Crystal & Space group & Functional & Elastic constant C44 [GPa] & νH & Speed of sound (longitudinal, polycrystalline) [km/s] & Speed of sound (shear waves, polycrystal) [km/s] & Debye characteristic temperature from elastic data [K] \\
\hline
ordered ZnSe0.5Te0.5 & R3m, No. 160 & Stillinger-Weber (force field) & 23.95 & 0.320 & 4.558 & 2.343 & 265.1 \\